Computed values

With rev-vdW-DF2, we obtain for Cu substituting for one Ni atom 4.0 Å beneath the (111) surface of ferromagnetic Ni a Cu height above the topmost atoms of the clean surface of -4.00 Å, a Cu displacement from the ideal lattice site of 0.01 Å, a shortest d(Cu–Ni) of 2.48 Å, a net Bader charge of Cu of 0.04 e, a change in the slab's magnetic moment of -1.0 μB and a largest atomic displacement in the host lattice of 0.03 Å. Calculations on atomic chlorine adsorbed as a layer on Al-terminated RuAl(100) (1.07 nm² cell) with r2SCAN+rVV10//rev-vdW-DF2 (remark: not checked against measurements; at best metastable in rev-vdW-DF2; a forced packing, past saturation; lies above a mixture of thinner and denser layers in rev-vdW-DF2) yield an average formation energy per adsorbed species at 13.0 per square nanometre, relative to Cl2 in the gas phase of -1.63 eV. With rev-vdW-DF2, we obtain for the reaction Ir(MeCp)(chd)* → Ir(cyclo[CH2CHCHCHCHCH])(MeCp)* + H* on Ir(111) precovered with 5.6 NH per nm² (1.61 nm² cell, chd: 1,3-cyclohexadiene) (remark: this method missed its lab check on clean surfaces' barriers; the layer has a lower arrangement that the search missed; the search may have missed a lower arrangement of the layer) an activation energy from the adsorbed reactant of 1.21 eV and an apparent activation energy relative to the gas-phase reactant of 0.23 eV. Calculations on the gas-phase dissociative ionization e⁻ + FeMe → Fe + CH3⁺ + 2 e⁻ with CCSD(T)//ωB97X-D3(BJ) (remark: not checked against measurements; spin-contaminated) yield a 0 K thermochemical limit for the reaction of 11.50 eV.